r2SCAN meta-GGA gives W2AlInO8 in Cm an energy relative to the composition-weighted average of WAlO4 and WInO4 in their C2/m forms of 18.90 meV/atom.